DFT results

hexagonal V₃Te₂Se in P-6m2, #187
functional: WC
remark: doubtful: it includes the strain energy of another functional's geometry
heat of formation: -0.11 eV atom⁻¹

cubic Li₂RhIn in F-43m, #216
functional: DFT-PBEsol
heat of formation: -0.36 eV atom⁻¹